the gas-phase protolysis Ru(C2H5)Cp(CO)2 + CH3SH → Ru(CH3S)Cp(CO)2 + C2H6 / ωB97X-D3(BJ) / Ru-C distance (reacting bond in the first reactant): 2.13 Å / Ru-C Mayer bond order (reacting bond in the first reactant): 0.91 / Hirshfeld charge on the Ru in the first reactant: 0.33 e / H-S distance (reacting bond in the second reactant): 1.34 Å / H-S Mayer bond order (reacting bond in the second reactant): 0.98